Calculated properties

Formula & Space group & Case & Theory & Remark & Result \\
\hline
KTaO3 & Pm-3m & cubic perovskite structure, in tension along [110], other stresses relaxed & r²SCAN & run without spin, though a magnetic state lies lower at the highest stress; past the first instability in r2SCAN & volume strain ε$_{V}$ in tension at ε = 15% 8.5 %; volume strain ε$_{V}$ in tension at ε = 17.5% 10.3 %; volume strain ε$_{V}$ in tension at ε = 20% 12.1 %; volume strain ε$_{V}$ in tension at ε = 22.5% 14.1 %; volume strain ε$_{V}$ in tension at ε = 25% 16.2 %; volume strain ε$_{V}$ in tension at ε = 27.5% 18.3 % \\
InAs & F-43m & under a constant hydrostatic tension of 2 GPa, in tension along [100], other stresses relaxed, stress and strain counted from the hydrostatic state & r²SCAN & - & volume strain ε$_{V}$ in tension at ε = 15% 6.8 %; volume strain ε$_{V}$ in tension at ε = 17.5% 8.2 %; volume strain ε$_{V}$ in tension at ε = 20% 9.8 %; volume strain ε$_{V}$ in tension at ε = 22.5% 11.3 %; volume strain ε$_{V}$ in tension at ε = 25% 12.9 %; volume strain ε$_{V}$ in tension at ε = 27.5% 14.5 % \\
cubic niobium nitride & Fm$\bar{3}$m & isotropic in-plane tensile strain, (100) orientation, out-of-plane lattice spacing optimized & r²SCAN & in r2SCAN the structure is unstable, or nearly so, even before it's strained & dilatation (V − V$_{0}$)/V$_{0}$ at ε$_{biaxial}$ = 12% 19.6 %; dilatation (V − V$_{0}$)/V$_{0}$ at ε$_{biaxial}$ = 14% 23.1 %; dilatation (V − V$_{0}$)/V$_{0}$ at ε$_{biaxial}$ = 16% 26.6 %; dilatation (V − V$_{0}$)/V$_{0}$ at ε$_{biaxial}$ = 18% 30.2 % \\
GaAs & F-43m & ordered alloy with N on 1 of 8 As sites, neutral Ga8As7N cell of symmetry F-43m, in tension along [111], other stresses relaxed & r²SCAN & - & volume strain ε$_{V}$ in tension at ε = 1% 0.6 %; volume strain ε$_{V}$ in tension at ε = 2.5% 1.6 %; volume strain ε$_{V}$ in tension at ε = 3.8% 2.4 %; volume strain ε$_{V}$ in tension at ε = 4.4% 2.8 %; volume strain ε$_{V}$ in tension at ε = 5% 3.3 %; volume strain ε$_{V}$ in tension at ε = 6.2% 4.2 % \\
tetragonal copper dialuminide & I4/mcm & C16-type, [110] tensile loading, transverse and shear stresses relaxed & r²SCAN & past the first instability in r2SCAN & volume strain ε$_{V}$ in tension at ε = 5% 2.2 %; volume strain ε$_{V}$ in tension at ε = 7.5% 3.5 %; volume strain ε$_{V}$ in tension at ε = 10% 5.0 %; volume strain ε$_{V}$ in tension at ε = 12.5% 6.4 % \\